Calculated properties

* In3AsSe3 [Cm], elements: As and Se: r2SCAN+rVV10 minimum As/Se site-exchange energy 0.39 eV